DFT results

Task: estimate the DFT-r2SCAN result for AuPbAs in P3m1 (remark: doubtful).
Answer: average band velocity magnitude at E_F 9.851 10⁵ m/s

Q: What does DFT-HSE06 give for KTlLi3I5 in Cm?
A: The calculated energy band gap is 4.5 eV.